Calculated properties

rev-vdW-DF2 predicts that the reaction cyclo[CCHCHCHCH]* → CHCHCHCHC* on Al/Cu-terminated θ-CuAl2(101) has a C-C distance in the transition state (breaking bond) of 2.17 Å, a magnitude of the transition state's imaginary frequency (rigid slab) of 296 cm-1, a net Bader charge on the adsorbate in the transition state of -1.73 e and a zero-point correction to the forward barrier of -0.09 eV.
r²SCAN+rVV10 gives perovskite SrZrO3 with 2 La for Sr and 1 Sr vacancy in 8 formula units (lowest arrangement found, stress-free, space group Pm) (remark: not checked against measurements) an effective coordination number of Sr of 7.7, a largest displacement of Sr from its ideal site of 0.22 Å, a mean bond length of Zr of 2.094 Å, a shortest bond of Zr of 2.043 Å, an effective coordination number of Zr of 6 and a largest displacement of Zr from its ideal site of 0.07 Å.
r²SCAN gives substitutional Cu on the Ni sublattice at the NiAl(110)/N-terminated wurtzite AlN(000-1) coincidence interface (substitution at the most compressed Ni site, coverage one solute per 0.93 nm², 8 and 11 surface cells matched, relative rotation 12.4°, AlN strained 3.7% and -2.7%) (remark: not checked against measurements; an idealized interface, with no sites tried inside the AlN) a segregation energy from a substitutional site in bulk NiAl (negative if bound) of -0.33 eV.
HSE06 + one-dimensional multiphonon theory gives Cd on Ga's site next to a vacancy of Ga in wurtzite GaN (P63mc) (net spin 1 μB at charge +1 and 0 μB at charge 0) (remark: the same atoms are lower as another defect; other routes probably dominate; depends on where the coupling is taken; such values missed their lab check badly, and real capture can be far faster) a direct multiphonon capture cross-section at 300 K (electron capture at charge +1) of 8.8e-24 cm², a direct multiphonon capture cross-section at 150 K (electron capture at charge +1) of 1.2e-24 cm², a direct multiphonon capture cross-section at 450 K (electron capture at charge +1) of 8e-23 cm², a direct multiphonon capture coefficient at 300 K (electron capture at charge +1) of 2.3e-16 cm³/s and an activation energy of the capture cross-section near 300 K (electron capture at charge +1) of 0.12 eV.
optB88-vdW//rev-vdW-DF2 gives an adlayer of atomic C on Al/Cu-terminated η2-CuAl(001) (axes b < c < a) (1.23 nm² cell) (remark: not checked against measurements; the surface itself rearranges) a mean formation energy per adsorbate (8.1 per nm², against CH4(g) and H2(g)) of 2.17 eV and a mean formation energy per adsorbate (10.6 per nm², against CH4(g) and H2(g)) of 2.49 eV.
rev-vdW-DF2 predicts that an ordered monolayer of the amine C6H7N (R-NH2 → RNH2*, R = phenyl) on clean Cu(100) (5.26 × 10¹⁴ molecules/cm², 2 per cell) (remark: this kind of calculation missed its lab check; such tilts were far too large; not every molecule is bonded to the surface) has a mean tilt of the tails from the surface normal of 68.5 degrees.
ωB97M-V//ωB97X-D3(BJ) predicts that the reactant complex of the gas-phase abstraction Sc(Me-amd)3 + CH3 → Sc(CH3NC(CH3)NCH2)(Me-amd)2 + CH4 (doublet; Me-amd: N,N'-dimethylacetamidinate) (remark: not checked against measurements) has an enthalpy at 298 K relative to the separated reactants of -10.2 kJ/mol.
LAK on r²SCAN geometries predicts that an O atom (bonded to 2 In and 1 Ga; 2.77 Å from the defect) at interstitial H (charge -1; as H on metal; nearest metals Zn at 1.6 Å, Ga at 1.8 Å, In at 3.1 Å, In at 3.3 Å and In at 3.3 Å) in amorphous In-Ga-Zn-O (In:Ga:Zn = 3:1:1) (remark: such values missed their lab check; a learned potential made the glass; usually not the lowest form at this charge) has a quadrupole coupling C_Q of ¹⁷O of 4.55 MHz.
r²SCAN+rVV10 predicts that tetragonal (P42/nmc) Hf0.75Zr0.25O2 with Sc on 12.5% of the cation sites and compensating vacancies on 3.12% of the O sites (stress-free, one quasi-random Hf21Zr7Sc4O62 cell) (remark: not checked against measurements) has a Hill bulk modulus of 161 GPa and a Hill shear modulus of 64 GPa.
HSE06 ΔSCF on r²SCAN geometries gives a pair made of a boron-for-beryllium substitution and a boron-for-beryllium substitution in alpha-BeO (charge 0, atom: B with 3 O at 1.40 to 1.64 Å and 1 B at 1.73 Å, part of the defect) (remark: such values missed their lab check, which had only other elements) a core-level B 1s binding-energy shift (relative to B on Be's site at charge +1) of -3.29 eV.
PBEsol on r²SCAN geometries gives rhodium interstitial migration in AlTi2N (P63/mmc) (remark: not checked against measurements) a migration barrier (within the (001) plane) of 0.27 eV, a upper bound on the migration barrier (in all three dimensions) of 8.25 eV and a solution energy at the highest saddle (against bulk Rh) of 1.16 eV.
transition-state theory on PBEsol with r²SCAN+rVV10's prefactor gives an individual Co atom on the (100) surface of Ag (remark: the same calculation in r2SCAN+rVV10 missed its lab check on barriers; the prefactor is assumed, and may be tenfold off) a rate per path of exchange with a surface atom (25 °C) of 20000 s⁻¹, a rate per path of exchange with a surface atom (100 °C) of 930000 s⁻¹, a rate per path of exchange with a surface atom (250 °C) of 7.2e+07 s⁻¹ and a rate per path of exchange with a surface atom (400 °C) of 8e+08 s⁻¹.
r²SCAN ΔSCF on r²SCAN+rVV10 geometries gives a surface N atom (bonded to 3 Ti, and to Zn of the adsorbate; level with the adsorbate-free surface's top heavy atom) beside the adsorbed product of the step N-H* + ZnEt2 → N-ZnEt* + C2H6 on TiN(111) with a complete NH monolayer at the would-be N positions (surface concentration Γ = 1.08 nm⁻²) (remark: its lab check passed, but had no case like this; an idealized termination; the product may have lower forms) a core-level N 1s binding energy (from the Fermi level, calibrated to one measured line) of 396.04 eV, a core-level N 1s binding-energy shift (relative to the substrate's own line) of -1.18 eV, an initial-state part of the N 1s shift (relative to the substrate's own line) of -1.16 eV and a final-state (screening) part of the N 1s shift (relative to the substrate's own line) of -0.02 eV.
r²SCAN predicts that an O atom (bonded to 1 Ga and 3 Zn; 1.71 Å from the defect) at an O vacancy holding two H (charge +2; as one H on metal and a hydroxyl; the missing O was bonded to 4 Zn; nearest metals Zn at 1.9 Å, Zn at 2.0 Å, Zn at 2.4 Å, Zn at 2.7 Å and Zn at 3.5 Å) in amorphous gallium zinc oxide with an atomic Ga:Zn ratio of 1:5 (remark: such values missed their lab check; a learned potential made the glass) has a quadrupole coupling C_Q of ¹⁷O of -3.37 MHz and a field-gradient asymmetry η of 0.46.
r²SCAN gives an In atom (with a share of the trapped electrons; neighbours O at 2.16, 2.19 and 2.21 Å; nearest metal Zn at 2.59 Å; 1.94 Å from the defect) at an O vacancy with one H 3.5 Å away (charge -1; as H on metal; the missing O was bonded to 1 In, 1 Ga and 1 Zn; the metals nearest to the vacant site are Zn at 1.7 Å, In at 1.9 Å, In at 2.4 Å, Zn at 3.3 Å and In at 3.4 Å) in amorphous In-Ga-Zn oxide (In:Ga:Zn = 2:1:2) (remark: a learned potential made the glass; it may ionize in a larger cell; metals trap two of the electrons, and in HSE06 such forms are almost never as stable as charge +1) a gain of s electrons in the atom's sphere (relative to the same atom without the defect) of 0.22.
PBEsol on rescaled r²SCAN geometries gives the Si-Cl complex (substitutional Si and off-center substitutional Cl on two Ru sites) in Ru (P63/mmc) (supercell size: 96 sites) (remark: not checked against measurements; may include binding to the vacancy beside Cl; the interaction reaches far, so further shells and periodic images may matter; only an order of magnitude, with no vibrational entropy) a log10 of the equilibrium pairing constant (the pairs' concentration over the product of the lone atoms', all per host atom, in dilute solution at 100 °C) of 4.9 and a log10 of the equilibrium pairing constant (the pairs' concentration over the product of the lone atoms', all per host atom, in dilute solution at 400 °C) of 3.0.
RPBE on rescaled r²SCAN geometries gives the V_Ru–Br complex in Al3Ru2 (I4/mmm) (Br coordinated by 4 Ru and 5 Al, one Al displaced from its lattice site onto the Ru sublattice) (remark: not checked against measurements; the small cell strains the interstitial, raising its energy) a binding energy of interstitial Br to the vacancy (positive if they attract, without zero-point energy) of 4.08 eV and a binding energy of interstitial Br to the vacancy (positive if they attract, with zero-point energy from r2SCAN) of 4.08 eV.
r²SCAN predicts that SiGe (F-43m) with N on 0.926% of the Ge sites (2.2×10²⁰ cm⁻³) (ordered alloy, periodic array of neutral dopants, at the undoped r2SCAN lattice, site symmetry 3m, no spin-orbit coupling) (remark: not checked against measurements; other states lie between the host-like edges) has a calculated change in the band gap on doping (between the host-like band edges) of 0.002 eV.
PW6B95-D3(BJ)//ωB97X-D3(BJ) gives the gas-phase protolysis NiH(tmeda)Cl + H2 → NiH2(tmeda) + HCl (tmeda: tetramethylethylenediamine) (remark: the same calculation in ωB97M-V missed its lab check on activation energies; the saddle lies below the separated products; a ground state's spin is unsure) an activation enthalpy at 298 K (from separated reactants, singlet path) of 90.1 kJ/mol.
harmonic transition-state theory on r²SCAN+rVV10//rev-vdW-DF2 predicts that the conversion of AlCl* + H* to Al* + HCl* over Ni2Al3(10-11) with Al termination (remark: the same calculation in rev-vdW-DF2 missed its lab check on barriers; probably too high; only an estimate, as no saddle converged) has a log10 of the forward rate constant in s⁻¹ (200 °C, per site at unit coverages) of -12.0, a log10 of the forward rate constant in s⁻¹ (300 °C, per site at unit coverages) of -7.4, a log10 of the forward rate constant in s⁻¹ (400 °C, per site at unit coverages) of -4.1 and a log10 of the backward rate constant in s⁻¹ (300 °C, per site at unit coverages) of 9.7.
HSE gives a pair made of a substitutional gold impurity and a substitutional indium impurity in diamond cubic Si (Fd-3m) (lowest-energy configuration for each charge state) a lowest principal value of the elastic dipole (positive if it expands the crystal) (charge -1, Fermi level at the valence band top) of -0.5 eV, a middle principal value of the elastic dipole (positive if it expands the crystal) (charge -1, Fermi level at the valence band top) of 9.0 eV and a highest principal value of the elastic dipole (positive if it expands the crystal) (charge -1, Fermi level at the valence band top) of 17.5 eV.
r²SCAN with a full core hole predicts that an O atom (neighbours In at 2.13 Å (which has 6 O), In at 2.21 Å (6 O), In at 2.31 Å (6 O), In at 2.64 Å (7 O)) in amorphous indium gallium oxide with an atomic In:Ga ratio of 3:1 (sample 8, generated by quenching, no defect introduced, smeared by 1 eV, energy axis anchored to the peak position measured for ZnO) (remark: such values missed their lab check; a learned potential made the glass) has an onset of the O K-edge absorption (where the cross-section reaches 0.25 Mb) of 531.34 eV, a centroid of the O K-edge absorption (over 528 to 548 eV) of 537.78 eV, a peak energy of the O K-edge absorption (1st of 2 peaks) of 533.0 eV and a peak energy of the O K-edge absorption (2nd of 2 peaks) of 536.0 eV.
rev-vdW-DF2//r²SCAN+rVV10 gives the reaction O-Co(C5H5)* + HCOOH → O-Co(O2CH)* + CpH (co-reactant's ligand exchange; following O-H* + CoCp2 → O-Co(C5H5)* + CpH; the grafted Co is bonded to one O and one OH of the surface) on α-cristobalite SiO2(101) with 4.9 single silanols per nm² (1.63 nm² cell) (remark: not checked against measurements; its electronic state is in doubt; the reference surface isn't in its lowest form) an adsorption energy before reaction (negative if bound) of -1.03 eV, a reaction energy (from the separated reactants to the separated products) of 0.55 eV, a reaction energy (from the separated reactants to the separated products, at the best site found) of 0.43 eV and a reaction energy (from the separated reactants to the adsorbed products, before desorption) of -0.03 eV.
r²SCAN gives a Ga atom (bonded to 5 O; to 4 O without the defect; 2.45 Å from the defect) at interstitial H (charge -1; as a hydroxyl; nearest metals Ga at 2.4 Å, Ga at 2.5 Å, Ga at 2.9 Å, Ga at 3.0 Å and Ga at 3.2 Å) in amorphous gallium zinc oxide with an atomic Ga:Zn ratio of 5:1 (remark: such values missed their lab check; a learned potential made the glass; metals trap two of the electrons; includes a lasting rearrangement of the glass) a quadrupole coupling C_Q of ⁷¹Ga of -7.1 MHz and a field-gradient asymmetry η of 0.66.
HSE predicts that a single-atom Ni adsorbate on free-standing puckered GeSe monolayer (remark: the same atoms are lower as another defect; such sites, shapes and spins missed their lab check) has a distance from the Ni atom to its nearest neighbour, Se (charge -1) of 2.32 Å, a Bader charge of the Ni atom (charge -1) of 0.07 e, a net spin moment (charge -2) of 0.0 μB, a distance from the Ni atom to its nearest neighbour, Se (charge -2) of 2.26 Å and a Bader charge of the Ni atom (charge -2) of -0.31 e.
HSE predicts that a substitutional technetium impurity in cubic diamond (C) (charge 0, spin 1/2, about D2d symmetry, nucleus: C with 4 C at 1.50 to 1.56 Å, 2.59 Å from the atom with the most spin, mean of 8 alike) has an isotropic ¹³C hyperfine coupling a of 8.60 MHz, an axial ¹³C hyperfine coupling b (A∥ = a + 2b) of 1.42 MHz, a net spin on the atom (in its Voronoi cell) of 0.007 electrons, a net s spin on the atom (in its PAW sphere) of 0.001 electrons and a net p spin on the atom (in its PAW sphere) of 0.004 electrons.
r²SCAN on HSE06 geometries gives a pair made of a fluorine-for-oxygen substitution and an yttrium-for-hafnium substitution in HfO2 (Pca21) (charge +1, spin 1/2, on the O site with 3 Hf at a mean 2.10 Å, about C1 symmetry, nucleus: Hf with 7 O at 2.03 to 2.28 Å, 4.54 Å from the atom with the most spin) (remark: the electron may be partly the host's own) a net spin on the atom (in its Voronoi cell) of 0.000 electrons.
r²SCAN-D4/SMD//B3LYP-D4 with no outer waters and a literature proton hydration energy gives the dissociation step [Au(NH2OH)(H2O)]⁺ = [Au(NH2OH)(OH)] + H⁺ (aqueous) (ligand, in any protonation state: hydroxylamine) (remark: the same calculation in ωB97M-V/SMD missed its lab check; the method's mean absolute error on like measurements is 4.0 log units) a pKa at 25 °C of 1.5.
HISS + one-dimensional multiphonon theory with HSE06 coupling predicts that F on O's site in Si2N2O (Cmc21) (net spin 1 μB at charge 0 and 0 μB at charge -1, in a metastable form at charge 0) (remark: one charge is never the lowest (negative U); it has rearranged away from the named sites; one vibration describes it poorly; near or past the s-wave limit, so it only shows fast capture; depends on where the coupling is taken; such values missed their lab check badly, and real capture can be far faster) has a direct multiphonon capture cross-section at 300 K (electron capture at charge 0) of 8.1e-14 cm².
HSE predicts that a silicon vacancy close to the Si(001)/Si2N2O interface (2.1 Å into the Si from interface 2, at a site bonded to 4 Si) (remark: one site in one model) has a net spin moment (charge state 0) of 0.00 μB and a shortest distance across the vacancy, Si-Si (charge state 0) of 2.55 Å.
transition-state theory on rev-vdW-DF2//r²SCAN+rVV10 predicts that the etch step CF3I(g) → CF2 (on 1 Ga) + F (on 1 Ga) + I (on 1 P) (CF3I breaking its C-I bond) on clean GaP(110) (1.25 nm^2 surface supercell) (remark: not checked against measurements) has a log10 of the rate of crossing the barrier in s⁻¹ (from the gas at 1 Torr, per free site, 25 °C) of -8.9, a log10 of the rate of crossing the barrier in s⁻¹ (from the gas at 1 Torr, per free site, 250 °C) of -4.3, a log10 of the rate of crossing the barrier in s⁻¹ (from the gas at 1 Torr, per free site, 600 °C) of -1.6, a log10 of the rate constant of crossing the barrier in s⁻¹ (from the adsorbed state, 25 °C) of -6.6, a log10 of the rate constant of crossing the barrier in s⁻¹ (from the adsorbed state, 250 °C) of 1.8 and a log10 of the rate constant of crossing the barrier in s⁻¹ (from the adsorbed state, 600 °C) of 6.3.
a mean-field microkinetic model on optB88-vdW//rev-vdW-DF2 (worse than guessing on published processes) gives thermal ALD of W from Cp2WH2 and (CH3)2NNH2 (precursor first) on W(110) (doses: 10 Pa for 2 s then 100 Pa for 10 s, with 5 s purges) (remark: this model missed its lab check; the precursor already loosens a ligand as it lands; the model has no sink for the precursor's carbon, so any that stays limits growth; no growth of W, with solid C favoured; that may be false, as this functional puts deposition too far uphill) a net W growth per cycle (100 °C) of 0.00 atoms/nm², a net W growth per cycle (200 °C) of 0.00 atoms/nm², a net W growth per cycle (300 °C) of 0.00 atoms/nm² and a net W growth per cycle (400 °C) of 0.00 atoms/nm².